DFT results

At the PBEsol on HSE06 geometries level, P on Al's site in alpha-Al2O3 (space group R-3c) (charge -3, spin 1/2, about C1 symmetry, nucleus: Al with 6 O at 1.83 to 1.98 Å, 4.49 Å from the atom with the most spin) (remark: this charge is never the stable one; the isotropic part lacks core polarization) shows an isotropic hyperfine parameter a for ²⁷Al of 25.9 MHz and a ²⁷Al dipolar hyperfine coupling b (A∥ = a_iso + 2b) of 1.30 MHz.